Computed values

Formula	Space group	Case	Method	Remark	Specific surface energy [J m-2]
(021)-oriented Rb4PbP2Se8 surface	Ibam	-	r2SCAN+rVV10	-	0.30
(101)-oriented Ti5Be3 surface	P4/mmm	-	r²SCAN	-	2.49
Bi3SbS6	P21/m	(10-1) surface	r2SCAN+rVV10	-	0.34
(010)-oriented Mg7Pd2Ga2 surface	C2/m	-	r²SCAN	-	0.73
(210)-oriented Ti2NbBi surface	P4_2/mmc	-	LDA	-	1.72
(10-10)-oriented LuTa7O19 surface	P-6c2	-	r²SCAN	-	1.21
(103)-oriented Aurivillius-phase BaBi2Ta2O9 surface	I4/mmm	-	r²SCAN	-	0.94
NbO(PO4)	Cc	(11-1) slab	r²SCAN	-	1.03
(112)-oriented Fe11Co5 surface	P4/mmm	-	r²SCAN	-	2.86
(010)-oriented MgCoZn surface	Imma	-	r²SCAN	-	1.63
(22-1)-oriented NaCrSi2O6 surface	C2/c	-	r2SCAN+U	-	1.28
(310)-oriented Zr6Co2N surface	C2/m	-	r²SCAN	-	1.79
V3O2Te4	C2/m	(40-3) surface	r²SCAN	-	0.21
(100)-oriented InMo4O6 surface	P4/mbm	-	r²SCAN	-	0.90
(031)-oriented Zn3In2Te6 surface	C2	-	r2SCAN+rVV10	-	0.51
(0001)-oriented Ba3IrN3 surface	P6_3/m	-	r²SCAN	-	0.49
(101)-oriented TmHgO surface	P4/nmm	-	r²SCAN	-	0.93
(02-1)-oriented Cu5Au4Al surface	P-1	-	r²SCAN	-	1.15
ScAlO3	R-3	(10-14) surface	r²SCAN	-	1.60
(100)-oriented Cu8GeS6 surface	Pna2_1	-	r²SCAN	-	0.23
(103)-oriented Cu2CdO4 surface	I4_1/amd	-	r2SCAN+U	-	0.94
(100)-oriented MgHgSe2 surface	I-42d	-	r2SCAN+rVV10	-	0.49
(11-26)-oriented CaCu3S3 surface	R-3	-	r²SCAN	-	0.48
(21-30)-oriented Y2In surface	P6_3/mmc	-	r2SCAN+rVV10	perhaps lowered by a distortion	1.20
(11-20)-oriented MnFe2Co3 surface	P-3m1	-	r²SCAN	-	2.72
Fe3Se4S2	Pm	(11-2) surface, no spin	r²SCAN	-	0.83
Zn2OS	I-42d	(102) surface	r²SCAN	-	0.68
(11-20)-oriented Zn3Al2S6 surface	R3	-	r²SCAN	-	0.61
(120)-oriented ZnAlON surface	Pmc2_1	-	r2SCAN+rVV10	-	2.12
SrGd2O4	Pnma	(302) surface	r²SCAN	-	1.13
(100)-oriented η-carbide-type W3Co3N surface	-	-	r²SCAN	-	2.72
CaSnO3	Pnma	(121) surface	r²SCAN	-	1.45